MgGeN₂ [I4̄2d]; vdW-DF; volume per atom: 12.6 Å^3/atom
BaSb₂O₄ [R3̄m]; SevenNet-0+D3(BJ) (machine-learned potential); volume per atom: 19.5 Å^3/atom
VTi₅C₆ [P3̄m1]; GGA-PBEsol; volume per atom: 9.7 Å^3/atom
RuW₂N [P6̄m2]; PET-OMat-S (machine-learned potential); volume per atom: 12.8 Å^3/atom
Ni₃CaSr₂Si₆ [C2/m]; MS-PBEl; volume per atom: 18.8 Å^3/atom
Pb₆SSe₅ [C2/m]; GGA-PBEsol; volume per atom: 28.0 Å^3/atom
ordered Ge₀.₅Si₀.₅O₂ [I4₁md], uniaxial strain ∥ [110]: -2%; PET-OMat-S+D3(BJ) (machine-learned potential); volume per atom: 8.7 Å^3/atom
VTiGe [I4/mmm]; HSEsol; volume per atom: 14.4 Å^3/atom